{"formula": "a free-standing (110) film of 8 cation layers cut from polar orthorhombic (Pca21) Hf0.5Zr0.5O2", "case": "polar axis c, Hf and Zr in alternate planes, with 1 × (O replaced by NH) on each face per 37 Å² cell", "xc": "HSE06 on r²SCAN+rVV10 geometries", "remark": "this method missed its lab check; sensitive to the arrangement of H; the k-mesh can miss a band edge", "ionisation energy I from bulk E_v (mean of top and bottom faces) [eV]": 6.71}
{"formula": "free-standing (001) slab of polar orthorhombic (Pca21) ZrO₂ with 12 cation layers", "case": "spontaneous polarization along c, positive termination takes up 1 OH⁻ and negative termination 1 H⁺, both per 27 Å²", "xc": "r²SCAN+rVV10", "remark": "the same calculation in HSE06 missed its lab check; sensitive to the arrangement of H; the k-mesh can miss a band edge", "depth of the bulk valence band maximum below the vacuum level of the positive polar face [eV]": 6.90, "IE from the bulk valence band edge (P⁻ face) [eV]": 6.54}
{"formula": "t-HfO₂ (110) slab in vacuum (P42/nmc, 6 cation layers)", "case": "top and bottom surfaces each with 1 O swapped for as many NH per 26 Å², Miller indices of the 3.6 × 3.6 × 5.2 Å cell", "xc": "HSE06 on r²SCAN+rVV10 geometries", "remark": "not checked against measurements; the film left that phase as it relaxed, and what it became depends on the search; sensitive to the arrangement of H; the k-mesh can miss a band edge", "E_vac − E_VBM averaged over both surfaces [eV]": 6.29, "mean of the top- and bottom-surface EAs [eV]": 1.96, "calculated energy band gap (counting any surface states) [eV]": 4.33}